First-principles data

We ran DD-PBE0 on HSE06 geometries on Zn on Al's site next to Zn on Al's site in wurtzite AlN in P63mc (charge -1, spin 1/2, about Cs symmetry, nucleus: Al with 4 N at 1.86 to 1.90 Å, 1.86 Å from the atom with the most spin, mean of 2 alike) and found that its ²⁷Al nuclear quadrupole coupling constant (NQCC) is 2.96 MHz and its local spin population from Voronoi analysis is -0.001 electrons. When Mo on Al's site in alpha-Al2O3 in R-3c (charge 0, spin 3/2, about C3 symmetry, nucleus: Al with 6 O at 1.84 to 1.97 Å, 2.84 Å from the atom with the most spin, mean of 3 alike) is calculated with r2SCAN on HSE06 geometries, the ²⁷Al nuclear quadrupole coupling constant (NQCC) is -1.82 MHz and the local spin population from Voronoi analysis is 0.004 electrons.